Computed values

With r²SCAN+rVV10, we obtain for the band of the umbrella of SiH3 bonded to Si (2 modes per cell) at the reacting site after the step Si2H6(g) → SiH3* + SiH3* (at an adatom and the nearest rest atom (bare Si and bare Si)) on clean Si(111)-2×2 with adatoms (slab model with a cell area of 1.5 nm²) (remark: not checked against measurements; this method's intensities are noisy on Si and Ge, and weak ones by twofold or more; the product may have lower forms) an infrared intensity (per cell, field normal to the surface) of 270 km/mol.